Calculated properties

Formula, Space group, System, Method, Remark, Result
AsBi2In4Sb, No. 82, -, hybrid DFT (HSE06), -, V/N 34.8 Å3/atom
zirconium ditelluride, No. 166, +2.4% axial strain along [11-20] at fixed cross-section, HSE06+D3(BJ), without LO-TO splitting, highest-frequency Γ mode without LO–TO splitting 229 cm^-1
AlTaV, No. 74, -, BEEF-vdW, -, electronic DOS in a window of about ±0.4 eV centered on the Fermi energy 0.853 states/eV per atom
AlLiO4Zn2, No. 121, -, TASK, -, reciprocal of the direction-averaged inverse hole effective mass 1.228 m_e